Calculated properties

Formula	Space group	Case	Theory	Remark	Result
MnFe$_{2}$Ge	F$\bar{4}$3m	(110) surface, 7.9 Å thick	r2SCAN	-	computed band-gap energy 0.0 eV
Hf$_{6}$InGaN	P3m1	-	PBEsol	-	volume per atom 18 Å3/atom
ScGe$_{2}$TaO$_{8}$	I$\bar{4}$m2	point defect S$_{\mathrm{O}}$ (site 1 of 2), 1-in-32 replacement	PBEsol	-	substitution energy E$_{sub}$ 4.2 eV
InAl$_{4}$PSb$_{4}$	I$\bar{4}$	(100) surface, 19.2 Å thick	HSE06	-	computed smallest direct gap 1.179 eV
Pb$_{2}$FeBiO$_{6}$	C2/m	(010) surface, 11.3 Å thick	r²SCAN+rVV10	not the ground state	electron affinity 4.8 eV
CaMg6Cu6	C2/m	neutral Cu vacancy (site 2 of 2), 26-atom cell, from the pure elements	PET-OMat-S (machine-learned potential)	-	formation energy 1.0 eV
ZrPd$_{14}$Bi	P4/mmm	neutral point defect N$_{\mathrm{i}}$, pure-element reservoirs, 32-atom supercell	MACE-MPA-0 (machine-learned potential)	-	formation energy 1.6 eV
ordered PtS$_{1.5}$Se$_{0.5}$	C2/m	freestanding sheet, 1L	HSE06+D3	-	cleavage energy 0.3 J m⁻²
CaY2Ag6	P6/mmm	(10-10) surface, 14.0 Å film	r²SCAN+SOC	doubtful: it includes the strain energy of another functional's geometry	surface energy per unit area 1.1 J m⁻²
TiGaF$_{5}$	C2/c	neutral point defect V$_{\mathrm{F}}$ (site 3 of 3), cell size N$_{atoms}$ = 28	DD-PBE0	-	computed largest spacing between adjacent energy levels near the Fermi level 1.970 eV; computed gap between the highest occupied and lowest unoccupied levels 1.573 eV; total spin moment m$_{s}$ of the cell 1 Bohr magnetons; largest single-site spin moment (m$_{max}$) 0.604 Bohr magnetons
MgGa$_{2}$Se$_{2}$Te$_{2}$	C2	-	r2SCAN	-	ΔH$_{f}$ -0.8 eV/atom
La$_{2}$Ir$_{4}$CuSi$_{3}$	P$\bar{4}$m2	neutral point defect V$_{\mathrm{Ir}}$ (site 2 of 3), pure-element reservoirs, 30-atom supercell	HSE06	doubtful: it includes the strain energy of another functional's geometry	formation energy 3.0 eV
Ca$_{2}$PbI$_{6}$	P$\bar{3}$1m	freestanding sheet, 1L	r2SCAN	-	IP 6.8 eV
SrMgSi	Pnma	(100) surface, 11.6 Å film	TASK	-	IP 4.1 eV
TaIr$_{3}$	R$\bar{3}$m	point defect Zr$_{\mathrm{Ta}}$ (site 1 of 2), 1-in-12 replacement	PBEsol	-	electronic density of states near the Fermi level (within about 0.4 eV) 0.431 states/eV per atom
germanium disulphide (GeS$_{2}$)	I$\bar{4}$2d	point defect Fe$_{\mathrm{Ge}}$, 1-in-16 replacement	r²SCAN+rVV10	-	computed gap between the highest occupied and lowest unoccupied levels 0.427 eV